DFT results

AgAl [Pm], ε_biax = +1.5% in the (001) plane; PET-OMAD-S (machine-learned potential); E_strain 2.872 meV per atom; mean in-plane normal stress in the tension-positive convention 1.804 GPa
Ti2ZrS6 [P-3m1]; PBE+D3(BJ) (remark: without LO-TO splitting); maximum zone-center phonon frequency (no LO-TO splitting) 376 cm⁻¹